Simulation summary

| crystal | case | theory | remark | result |
|---|---|---|---|---|
| wurtzite AlN co-doped with Mg (8.33% of cation sites) and Si (8.33% of cation sites) | (0001) film, ε_xx = ε_yy = -3%, single SQS cell (Al40Mg4Si4N48), single ferroelectric domain | DFT (PBEsol) | the same calculation in r2SCAN+rVV10 missed its lab check | piezoelectric charge constant d33,f of a clamped film, perpendicular to the film plane 2.50 pm/V |
| 180-degree domain wall lying in (010) in ferroelectric Pca21 Hf0.5Zr0.5O2 | with the tetragonal pattern kept and the polar layers shifted by half a cell, cations ordered in planes that alternate along c | r2SCAN meta-GGA | not checked against measurements | domain wall formation energy (DWE) 315.5 mJ/m²; barrier for the whole wall to move one step, with oxygen staying in its cation tetrahedron 71.4 mJ/m²; polarization jump across the domain wall, O kept within its cation tetrahedron 103.7 μC/cm² |
| amorphous SiO2 with 4.1 OH groups/nm² | C atom (in C4H10AlO; bonded to 3 H and Al) of reacted AlMe2(OiPr) (split into C4H10AlO (on O) and CH3 (on Si)), θ = 0.69 nm⁻² | r2SCAN ΔSCF on r2SCAN+rVV10 geometries | its lab check passed, but had no case like this; one small patch, and a learned potential made the glass; the surface is metastable, as it has a lower form; other products may be lower | C 1s XPS peak position on a binding-energy scale zeroed at the adsorbate-free surface's vacuum level and calibrated with one measured line 289.62 eV |
| Si vacancy near the interface of SiO2 on Si(001) under 1.5% biaxial tension | 7.6 Å deep on the Si side of interface 1, 4 Si bonds at the site | HSE06 hybrid DFT | one site in one model; this method missed its lab check | effective correlation energy U_eff at charge state +1 0.43 eV; effective correlation energy U_eff at charge state 0 0.47 eV |
| free pair of neutral yttrium and mercury atoms | lowest state found, E(AB) − E(A) − E(B) | scalar-relativistic MP2 | not checked against measurements | pair potential V(r) at r = 1.5 Å 34.61 eV; pair potential V(r) at r = 1.6 Å 23.86 eV; pair potential V(r) at r = 1.8 Å 11.57 eV; pair potential V(r) at r = 2 Å 5.656 eV; pair potential V(r) at r = 2.4 Å 1.192 eV; pair potential V(r) at r = 2.8 Å -0.021 eV |
| hydrogen-terminated Ge(111) surface | reaction PH3(g) + H* → PH2* + H2(g) (exchange with a surface group; the two bonds swap partners) at a surface Ge atom, surface supercell of 1.25 nm² | RPBE//r2SCAN+rVV10 | not checked against measurements | energy of adsorption before reaction, with negative values for bound states 0.13 eV; E(separated products) − E(separated reactants) -0.11 eV; energy change from separated reactants to products still adsorbed on the surface -0.09 eV; desorption energy of the gaseous product -0.02 eV |
| polar orthorhombic (Pca21) HfO2 with uncompensated vacancies on 1.56% of the O sites | (111) film at 0% biaxial strain, Hf32O63 cell, lowest unconstrained path found for polarization reversal in 32 formula units | HSE06 on r2SCAN+rVV10 geometries | - | computed VBM–CBM gap (at the transition state) 2.8 eV |
| gaseous PdCp(OH) | name: (cyclopentadienyl)(hydroxo)palladium | r2SCAN-D4//ωB97X-D3(BJ) | a ground state's spin is unsure | singlet energy relative to the triplet (without ZPE) 0.19 eV |